Calculated properties

NEVPT2 predicts that rhombohedral ordered Cd0.8Zn0.2S in #160 has a Co²⁺ ⁴A_2 → ⁴T_1(F) transition energy of 0.761 eV and a Co²⁺ ⁴A_2 → ⁴T_1(P) transition energy of 2.30 eV. NEVPT2 predicts that trigonal CaZn2P2 in #164 has a Co²⁺ ⁴A_2 → ⁴T_1(F) transition energy of 0.807 eV and a Co²⁺ ⁴A_2 → ⁴T_1(P) transition energy of 2.26 eV. NEVPT2 gives orthorhombic MgSnN2 in #33 a Co²⁺ ⁴A_2 → ⁴T_1(F) transition energy of 0.847 eV and a Co²⁺ ⁴A_2 → ⁴T_1(P) transition energy of 2.38 eV. NEVPT2 gives orthorhombic HgCdAsBr in #51 a Co²⁺ ⁴A_2 → ⁴T_1(F) transition energy of 0.625 eV and a Co²⁺ ⁴A_2 → ⁴T_1(P) transition energy of 2.24 eV.